| Compound | Space group | Case | Functional | Result |
|---|---|---|---|---|
| intermetallic MoPt₃Cu₂ | P4/mmm | biaxial ε_∥ = +1%, (001) plane | PBEsol | density of states within about 0.2 eV of the Fermi level 0.615 states/eV per atom; energy relative to the unstrained cell 2.155 meV/atom; mean in-plane stress, positive in tension 2.470 GPa |
| intermetallic Pt₂AuCu₂Pd₃ | C2/m | +3.6% [010] uniaxial strain | N12 | density of states within about 0.2 eV of the Fermi level 0.776 states/eV per atom |
| ordered ScMn₂Si₀.₅Ge₀.₅C | Amm2 | shear strain of +4.5% between the [100] and [001] directions | r2SCAN+rVV10 | density of states within about 0.2 eV of the Fermi level 0.413 states/eV per atom; spin polarisation near the Fermi level -13.03 %; largest spin moment on one atom 1.902 μB |
| Au₂AgSb (gold silver antimonide) | P4/mmm | - | r²SCAN | density of states within about 0.2 eV of the Fermi level 0.305 states/eV per atom; mean Fermi velocity 10.65 10⁵ m/s; elastic constant C11 127.1 GPa; elastic constant C12 85.87 GPa; elastic constant C13 101.8 GPa; elastic constant C33 133.8 GPa |